compound, symmetry, case, theory, result
Co2Pt3Ni3, #47, -, DFT-PBE, magnetization M 0.87 μB/atom
ordered InAs0.5Sb0.5, #115, -, DFT-PBE, D(E) averaged from about 0.2 eV below to about 0.2 eV above EF 0.429 states/eV per atom
InGa4As2Sb3, #160, ε_biax = +1% in the (0001) plane, DFT-PBEsol, cell length a 4.302 Å; lattice parameter c 51.91 Å; mass per unit volume 5.442 g/cm^3; mean NN distance 2.560 Å; smallest first-neighbour distance of indium 2.638 Å; longest In–neighbour distance in the first coordination sphere 2.823 Å
YAlN2, R-3m, -, TPSS, mean atomic volume 11.5 A^3/atom